DFT results

- monoclinic C₅FeSe₅ in C2/c: MS-PBEl me* 2.83 m_0
- tarbuttite (HZn₂PO₅): mBJ me* 0.51 m_0
- PbGeSi4N8 in I-4, +1.5% shear strain between [100] and [001]: GFN1-xTB (tight binding) me* 0.84 m_0
- rhombohedral B₂Al₅P₇ in R3m: DFT-PBEsol me* 0.38 m_0